At the TASK level, N replacing O, plus added H, near the interface of an amorphous Al2O3 layer on amorphous InGaZn4O7 (2.2 Å into the a-InGaZn4O7 from interface 1) (remark: one site in one model; shallow levels aren't counted; the passivant doesn't stay bonded at the defect; includes a wider rearrangement of the stack; a more oxidized form may be more stable; its depth differs with its charge) shows a stable charge with the Fermi level at the VBM of amorphous InGaZn4O7 of 6 e and a stable charge with the Fermi level at the CBM of amorphous InGaZn4O7 of 0.00 e.
According to TASK, interstitial O near the interface of amorphous HfO2 on amorphous InGaZn4O7 (0.1 Å into the amorphous InGaZn4O7 from interface 2, bonded to 2 O at charge +2, bonded to 1 Ga + 1 Hf + 1 Zn at charge -2) (remark: one site in one model; shallow levels aren't counted) has a stable charge with the Fermi level at the VBM of amorphous InGaZn4O7 of 1 e and a stable charge with the Fermi level at the CBM of amorphous InGaZn4O7 of -2 e.